First-principles data

| Formula | Space group | Method | Result |
|---|---|---|---|
| KMnVTe$_{3}$ | P2$_{1}$/m, #11 | r2SCAN+rVV10 | per-atom electron population of the occupied Te(5s) states 1.8; Te 5s-band center vs. VBM (occupied states) -11.10 eV; per-atom electron population of the occupied Te(5p) states 4.8; Te 5p-band center vs. VBM (occupied states) -2.66 eV |
| Na$_{2}$La$_{2}$PtO$_{6}$ | C2, #5 | r2SCAN | per-atom electron population of the occupied La(5d) states 1.2; La 5d-band center vs. VBM (occupied states) -3.19 eV; per-atom electron population of the occupied La(4f) states 0.2; La 4f-band center vs. VBM (occupied states) -2.11 eV; per-atom electron population of the occupied Pt(5d) states 7.6; Pt 5d-band center vs. VBM (occupied states) -3.78 eV |
| CdSnSBr$_{2}$ | Cmcm, #63 | r2SCAN+rVV10 | per-atom electron population of the occupied Cd(4d) states 10; Cd 4d-band center vs. VBM (occupied states) -7.93 eV; per-atom electron population of the occupied Sn(5s) states 1.9; Sn 5s-band center vs. VBM (occupied states) -4.81 eV; per-atom electron population of the occupied Sn(5p) states 1.6; per-atom electron population of the occupied S(3p) states 4.8 |
| Pd3PtIn2 | Cmmm | r2SCAN | per-atom electron population of the occupied Pd(4d) states 9.3; occupied Pd 4d band centre relative to E$_{F}$ -2.96 eV; per-atom electron population of the occupied Pt(5d) states 9.1; occupied Pt 5d band centre relative to E$_{F}$ -2.78 eV; per-atom electron population of the occupied In(5s) states 1.1; occupied In 5s band centre relative to E$_{F}$ -6.40 eV |